DFT results

C<sub>6</sub>H<sub>9</sub>BBr<sub>3</sub>P in P2<sub>1</sub>/c, No. 14; r2SCAN+rVV10; first-neighbor distance r(C–H) 1.08 Å; first-neighbor distance r(C–P) 1.79 Å; first-neighbor distance r(B–P) 1.95 Å; first-neighbor distance r(B–Br) 2.01 Å
Ag<sub>2</sub>Au<sub>5</sub>Ge<sub>2</sub> in P-1, No. 2; DFT (r2SCAN); first-neighbor distance r(Au–Ge) 2.60 Å; first-neighbor distance r(Ag–Ge) 2.83 Å
Sr2ZnP in Amm2; r2SCAN+rVV10; first-neighbor distance r(Zn–P) 2.66 Å; first-neighbor distance r(Sr–P) 3.18 Å; first-neighbor distance r(Sr–Zn) 3.20 Å
Ga<sub>3</sub>Pd<sub>12</sub>Sb in P4/mmm, No. 123; DFT (r2SCAN); first-neighbor distance r(Pd–Ga) 2.71 Å; nearest-neighbour Pd–Pd distance 2.74 Å; first-neighbor distance r(Pd–Sb) 2.78 Å